HSE predicts that the (11-2) facet of BaGe(AsO4)2 (C2/m) (outermost layer O, subsurface O, O, O and BaGeAs2, from the bulk band edges) has an ionisation energy of 9.0 eV.

r²SCAN gives the (010) facet of DyAgSe2 (P2_12_12_1) (outermost layer Se, subsurface Se and DyAg, from the bulk band edges) (remark: 4f levels left out) an ionisation energy of 6.0 eV.